Compound, Symmetry, Functional, Remark, Result
Y6WMo5O18, P2_1, r2SCAN+U, with spin-orbit coupling, E_hull (compound itself excluded from the hull) 41 meV per atom
Mg7AlSbTe7, Pmm2, r2SCAN+rVV10, -, elastic shear modulus 15 GPa; tensile modulus 39 GPa